crystal; space group; theory; theoretical Eg^dir [eV]
TaInF6; R-3m, rhombohedral; DFT-r2SCAN; 4.12